Calculated properties

According to r2SCAN+rVV10, TlRbSb2Te4 (R-3m) has a calculated least direct gap of 0.49 eV.
According to r2SCAN+rVV10, NbOBr3 (P-421m) has a calculated least direct gap of 2.23 eV.
According to r2SCAN meta-GGA, ZnNiC4N4 (Pccm) has a calculated least direct gap of 3.52 eV.
At the HSE06 hybrid DFT level, HgK2Se2 (Pbam) shows a calculated least direct gap of 2.60 eV.
At the HSE06 hybrid DFT level, Hg2MoO4·H2O (C2/c) shows a calculated least direct gap of 3.71 eV.
At the HSE06 hybrid DFT level, AuCu2K3As2 (C2/m) shows a calculated least direct gap of 1.71 eV.
According to r2SCAN meta-GGA, Mg3P2 (P-3m1) has a calculated least direct gap of 2.54 eV. In the lab, Mg3P2 (Ia-3) shows a band gap of 1.6 eV (approximate value).
At the HSE06 hybrid DFT level, rock-salt BaTe shows a calculated least direct gap of 2.74 eV and a density of 5.03 g/cm³. In the lab, BaTe (Fm-3m) shows a density of 5.13 g/cm³ (298 K).